Calculated properties

orthorhombic Ca1 Rh1 Sn2(0 0 1) slab (Cmcm), 14.9 Å thick by HSE => computed electronic band gap 0.00 eV
Tl6SePo2 (C2/m), (001) surface, 8.2 Å film by GGA-PBEsol => surface energy γ 0.27 J/m^2